PbTa2O6 (P4/mmm); HSE06; cell volume per atom: 13.8 Å^3/atom
AuInPd (R-3m, no. 166); r2SCAN; cell volume per atom: 19.2 Å^3/atom